First-principles data

C12H10N4O2 (space group P21/c, no. 14)
functional: r2SCAN+rVV10
enthalpy of formation: -0.15 eV per atom

IrSc2Si2 (space group C2/m, no. 12)
functional: r²SCAN
enthalpy of formation: -1.05 eV per atom